amorphous Ga-Zn oxide (Ga:Zn = 5:1), Ga atom (neighbours O at 1.84, 1.86, 1.86 and 1.97 Å; nearest metal Ga at 2.85 Å; 4.83 Å from the defect) at an O vacancy (charge +1; the missing O was bonded to 3 Ga; nearest metals Ga at 1.8 Å, Ga at 2.1 Å, Ga at 2.6 Å, Ga at 3.1 Å and Ga at 3.1 Å) by LAK on r2SCAN geometries (remark: a learned potential made the glass; this form is never the stable one in HSE06) → net s spin on the atom (in its PAW sphere) 0.001 electrons, net p spin on the atom (in its PAW sphere) 0.001 electrons, net d spin on the atom (in its PAW sphere) 0.001 electrons
gas-phase reaction Zr(NMe2)3(Me-amd) → Zr(NMe2)3 + Me-amd, Me-amd: N,N'-dimethylacetamidinato by PBE0-D3(BJ) → shortest Zr-N distance to the leaving ligand in the reactant 2.224 Å, longest Zr-N distance to the leaving ligand in the reactant 2.320 Å, total Wiberg-Mayer bond order to the leaving ligand 0.94, Bader charge on the leaving ligand in the reactant -0.66 e, electronic dissociation energy to unrelaxed fragments 503 kJ/mol
isolated Al⁰–In⁰ atom pair, lowest electronic state found, relative to the separate atoms by scalar-relativistic CCSD(T) (remark: not checked against measurements) → interaction energy (1.1 Å apart) 68.51 eV, interaction energy (1.2 Å apart) 45.04 eV, interaction energy (1.3 Å apart) 30.26 eV, interaction energy (1.4 Å apart) 20.61 eV, interaction energy (1.5 Å apart) 14.05 eV, interaction energy (1.6 Å apart) 9.487 eV
a free-standing (110) film of 8 cation layers cut from polar orthorhombic (Pca21) HfO2, polar axis c, in-plane lattice relaxed, with areas as cut, bare by r2SCAN+rVV10 (remark: the same calculation in HSE06 missed its lab check; the k-mesh can miss a band edge) → ionisation energy (from the bulk band edge, mean of both faces) 6.31 eV
low quartz (SiO₂), arsenic substitutional on silicon paired with a fluorine substitutional on oxygen, charge 0, C1 symmetry by RPBE at r2SCAN's lattice → bond length F-Si (at the defect) 1.589 Å
am-InGaZnO₄, O atom (bonded to 3 In and 1 Zn; to 2 In and 1 Zn without the defect; 3.29 Å from the defect) at an O vacancy holding one H (charge -1; as H on metal; the missing O was bonded to 2 In and 1 Zn; nearest metals In at 1.9 Å, Zn at 2.2 Å, In at 2.2 Å, Ga at 3.3 Å and Ga at 3.6 Å) by LAK on r2SCAN geometries (remark: such values missed their lab check; a learned potential made the glass; it may ionize in a larger cell; metals trap two of the electrons, and in HSE06 such forms are almost never as stable as charge +1; includes a lasting rearrangement of the glass) → quadrupole coupling C_Q of ¹⁷O 1.83 MHz
H adsorbed on clean Cu(111), coverage 1.5 nm⁻², 0.66 nm² cell by r2SCAN+rVV10 → number of broken back bonds in the cell 0.0
a-Al₂O₃/a-InGaZnO₄ stack, O atom (bonded to 1 Ga at 1.92 Å, 1 Zn at 2.10 Å and 2 In at 2.15 to 2.29 Å; 6.9 Å into the amorphous InGaZnO4 from the interface) in a stack by HSE06 ΔSCF (remark: atoms' shifts narrowly missed their lab check; one small model of the interface) → core-level O 1s binding-energy shift (relative to the mean line inside the amorphous InGaZnO4) -0.06 eV
Os (space group P63/mmc), coherent twin boundary on (10-11) by r2SCAN meta-GGA (remark: not checked against measurements) → fault energy 785 mJ/m²
gaseous SnCl(C2H4), name: chloro(ethylene)tin by ωB97M-V//ωB97X-D3(BJ) (remark: not checked against measurements) → adiabatic ionization energy 6.73 eV
the reaction IrO(EtCp)* → Ir(EtCp)* + O* on Ir(211) by harmonic transition-state theory on rev-vdW-DF2 (remark: this method missed its lab check on barriers) → log10 of the forward rate constant in s⁻¹ (200 °C) 9.1, log10 of the forward rate constant in s⁻¹ (300 °C) 9.8, log10 of the forward rate constant in s⁻¹ (400 °C) 10.2, log10 of the backward rate constant in s⁻¹ (300 °C, per site at unit coverages) 1.6
gaseous WS3, name: tungsten trisulfide by ωB97X-D3(BJ) → Hirshfeld charge on the W atom 0.53 e, Hirshfeld charge on each S atom -0.18 e
gas-phase dissociative ionization e⁻ + GeCl(OMe) → GeCl + OCH3⁺ (rearranged) + 2 e⁻ by PBE0-D3(BJ)//ωB97X-D3(BJ) (remark: not checked against measurements) → thermochemical threshold energy at 0 K 11.11 eV
NiAl (space group Pm3̄m), freestanding 1.21-nm-thick (110)-oriented thin film, 6 atomic layers, with 8.6 H atoms/nm² adsorbed in an ordered layer on the top face by PBEsol on rescaled r2SCAN geometries (remark: this method missed its lab check on elements' work functions) → work function (mean of the top and bottom faces) 4.60 eV
interstitial H in amorphous In-Ga-Zn oxide (In:Ga:Zn = 2:1:1), 171-atom sample no. 6 by HSE06 + transition-state theory with r2SCAN prefactors (remark: a learned potential made the glass; the activation energy is too high, to judge by measurements) → log10 of the defect's diffusivity in cm²/s (charge +1, at 100 °C) -17.5, log10 of the defect's diffusivity in cm²/s (charge +1, at 200 °C) -14.1, log10 of the defect's diffusivity in cm²/s (charge +1, at 300 °C) -11.9, log10 of the defect's diffusivity in cm²/s (charge +1, at 400 °C) -10.4
TaN (space group P6̄m2), WC-type structure, under a constant hydrostatic pressure of 8 GPa, in tension along [0001], other stresses relaxed, stress and strain counted from the hydrostatic state by r2SCAN meta-GGA → strain enthalpy (at 1% tensile strain) 2.7 meV/atom, strain enthalpy (at 2.5% tensile strain) 16.7 meV/atom, strain enthalpy (at 5% tensile strain) 64.3 meV/atom, strain enthalpy (at 7.5% tensile strain) 139.3 meV/atom, strain enthalpy (at 10% tensile strain) 238.6 meV/atom, strain enthalpy (at 12.5% tensile strain) 359.3 meV/atom